At the DFT (LDA) level, K2SnH5F (I4mm) shows a formation energy per atom of -0.61 eV atom⁻¹.

According to DFT-r2SCAN, TiNb4Pt3 (Cmmm) has a formation energy per atom of -0.59 eV atom⁻¹.

At the DFT-HSE06 level, Au3Sc3S3Te2Se (Cm) shows a formation energy per atom of -1.05 eV atom⁻¹.

At the SevenNet-l3i5 (machine-learned potential) level, Li3MgIr4Zn4 (Cm) shows a formation energy per atom of -0.26 eV atom⁻¹.

According to DFT-r2SCAN, CdSnCl6 (P312) has a formation energy per atom of -1.17 eV atom⁻¹.

According to RPA@PBEsol, MoCr3B4 (Pm) (remark: doubtful: it includes the strain energy of another functional's geometry) has a formation energy per atom of -0.45 eV atom⁻¹.

According to SCAN+rVV10, NiAgPd2Au2 (P3m1) (remark: doubtful: it includes the strain energy of another functional's geometry) has a formation energy per atom of 0.02 eV atom⁻¹.

At the MS1 level, C12H4At4Se2S4 (P-1) (remark: doubtful: it includes the strain energy of another functional's geometry) shows a formation energy per atom of 0.28 eV atom⁻¹.